At the r2SCAN+U level, VRuO₄ (I4₁md) shows a total magnetic moment per atom of 0.18 Bohr magnetons per atom.
According to r²SCAN, rock salt scandium monosulfide (Fm3̄m) has a total magnetic moment per atom of 0.00 Bohr magnetons per atom.
According to r2SCAN+rVV10, CsFeSe2 (C2/m) has a total magnetic moment per atom of 0.00 Bohr magnetons per atom.
According to r²SCAN, Co4Si3 (P21) (remark: the magnetic order is undecided) has a total magnetic moment per atom of 0.34 Bohr magnetons per atom.
At the r²SCAN level, Ga₂InAuO₆ (P2/m) shows a total magnetic moment per atom of 0.00 Bohr magnetons per atom.
At the r²SCAN level, In₂Mg₂BaN₄ (P3m1) shows a total magnetic moment per atom of 0.00 Bohr magnetons per atom.
According to r2SCAN+rVV10, rubidium hexafluorosilicate (Fm3̄m) has a total magnetic moment per atom of 0.00 Bohr magnetons per atom.
According to r2SCAN+D4, MoWS₈ (P1̄) has a total magnetic moment per atom of 0.00 Bohr magnetons per atom.
At the r²SCAN level, Al₃CuMn₈B₈ (P2/m) shows a total magnetic moment per atom of 0.00 Bohr magnetons per atom.
According to r²SCAN, Li₄O₃ (Pm) has a total magnetic moment per atom of 0.00 Bohr magnetons per atom.
At the r2SCAN+rVV10 level, NiYLaS₅ (Cc) shows a total magnetic moment per atom of 0.00 Bohr magnetons per atom.
At the r²SCAN level, Zn2GeO3 (C2/c) shows a total magnetic moment per atom of 0.00 Bohr magnetons per atom.